Ni_ad on free-standing ML 2H-WSe2 at 4% tensile biaxial strain was studied in r2SCAN+rVV10 (remark: the same atoms are lower as another defect; not checked against measurements), where its binding energy of the free neutral atom to the sheet (positive if bound) equals 2.80 eV.
Within r²SCAN, an ordered alloy formed by replacing 1 out of every 16 Cu atoms with Au in Cu (space group Fm-3m) (charge-neutral Cu15Au supercell (Im-3m) under uniaxial tensile stress along [110]) is found to have an energy relative to the unstrained structure at 1% tensile strain of 0.5 meV per atom, an energy relative to the unstrained structure at 2.5% tensile strain of 2.9 meV per atom, an energy relative to the unstrained structure at 5% tensile strain of 9.7 meV per atom, an energy relative to the unstrained structure at 6.2% tensile strain of 13.8 meV per atom, an energy relative to the unstrained structure at 7.5% tensile strain of 18.0 meV per atom and an energy relative to the unstrained structure at 8.8% tensile strain of 22.2 meV per atom.
A Ba atom occupying a B lattice site in zincblende BP was studied in DD-RSH-CAM, where its nearest-neighbour Ba–P distance, charge state +1 equals 2.50 Å, its Ba dopant offset from the lattice site at q = +1 equals 0.77 Å, its nearest-neighbour Ba–P distance, charge state 0 equals 2.53 Å, its Ba dopant offset from the lattice site at q = 0 equals 0.79 Å, its nearest-neighbour Ba–P distance, charge state -1 equals 2.59 Å and its Ba dopant offset from the lattice site at q = -1 equals 0.78 Å.
Within TASK, O vacancy with added N near the amorphous Al2O3/amorphous InGaZn4O7 interface (a-InGaZn4O7 side of interface 1, d = 6.4 Å) (remark: one site in one model; the glass itself may hold the carrier; the passivant doesn't stay bonded at the defect; a nearby site is lower; a lower state of another sort isn't counted; includes a wider rearrangement of the stack; the same calculation in HSE06 missed its lab check) is found to have a trap energy E_T − E_V for the +5/+3 transition, with respect to the a-InGaZn4O7 valence band of 0.19 eV and a trap energy E_T − E_V for the +5/+2 transition, with respect to the a-InGaZn4O7 valence band of 0.35 eV.